When TaVCN (No. 25) is calculated with rVV10, the enthalpy of formation is -0.61 eV per atom.
When an isolated sheet of CdSn2O3 (with the lattice vectors of MgSn2O3) is calculated with HSE06 hybrid DFT, the electron affinity is 3.16 eV.
When TiTaAl2 (No. 156) (+1.2% equibiaxial strain in (0001)) is calculated with DFT (PBE), the strain component in the direction normal to (0001) is -0.632 %.
When Nb4As2O (P-6m2) is calculated with MACE-MPA-0 (machine-learned potential), the bulk elastic modulus is 133 GPa.
When Sc2MnBiO6 (R3) is calculated with SevenNet-0 (machine-learned potential), the volume per atom is 12.8 Å³ per atom.
We ran HSE06 hybrid DFT on ordered CdS0.2Se0.8 (No. 160) (+3% equibiaxial strain in (001)) (remark: doubtful: the step to a band edge, which was taken from another method's bands, may not hold here) and found that its computed electronic band gap is 1.44 eV.
When MnP-type CrP (No. 62) (+1.5% equibiaxial strain in (001)) is calculated with PET-OMat-S (machine-learned potential), the total energy per atom referenced to zero strain is 5.488 meV atom⁻¹ and the half-trace of the in-plane stress tensor (compression negative) is 4.595 GPa.
We ran PBE+D3(BJ) on CdZrO2Br2 (No. 99) (2 GPa) and found that its volume per atom is 18.1 Å³ per atom.